1. C-type Lu2Si2O7, vanadium at the Si position, 1/6 substitution: PBEsol cell spin magnetic moment 1 Bohr magnetons, largest local magnetic moment (spin contribution) 0.743 Bohr magnetons
2. Sr2RuFeO6 (#12), neutral vacancy on the Fe sublattice (VFe), 40-atom supercell: M08-SO cell spin magnetic moment 24 Bohr magnetons, largest local magnetic moment (spin contribution) 4.343 Bohr magnetons